Computed values

[r2SCAN+rVV10] Os lattice-matched in-plane to an Ta(100) substrate, 3 ML: work function Φ = 4.34 eV, shortest adlayer–Ta(substrate) interatomic distance, first adlayer = 2.73 Å, Bader charge per atom in the first layer = -0.81 e, surface-layer spin moment per atom, magnitude, from Hirshfeld analysis = 0.19 μ_B, εd − EF (top layer) = -1.81 eV
[rev-vdW-DF2] adlayer of TiCp on Al-terminated γ-TiAl(110), slab cell with a surface area of 1.83 nm²: φ (coverage 2.7 nm⁻²) = 3.92 eV, average net Bader charge on each adsorbate at 2.7 nm^-2 = 0.38 e